DFT results

When an O atom (of a hydroxyl; neighbours Zn at 2.00 Å (which has 4 O), Zn at 2.03 Å (4 O), Zn at 2.04 Å (4 O); H at 0.978 Å; 0.98 Å from the defect) at interstitial H (charge +1; as a hydroxyl; nearest metals Zn at 2.3 Å, Zn at 2.6 Å, Zn at 2.6 Å, Zn at 2.7 Å and Ga at 2.8 Å) in a-InGaZnO$_{4}$ (convolved with a 1 eV broadening function, energies calibrated on the observed peak of ZnO) is calculated with r2SCAN with half a core hole (remark: such values missed their lab check; a learned potential made the glass), the O K-edge absorption onset at a cross section of 0.25 Mb is 533.87 eV, the center of gravity of the O K-edge absorption from 528 to 548 eV is 540.40 eV, the E$_{peak}$ (O K-edge XAS, peak 1 of 2) is 539.4 eV and the E$_{peak}$ (O K-edge XAS, 2nd of 2 peaks) is 541.4 eV.